First-principles data

According to r2SCAN meta-GGA, Al2 Nb1 O8 Ta1 (Immm) (remark: doubtful: it includes the strain energy of another functional's geometry) has a mixing enthalpy with respect to Cmmm AlNbO4 and Cmmm AlTaO4 of -0.266 meV atom⁻¹.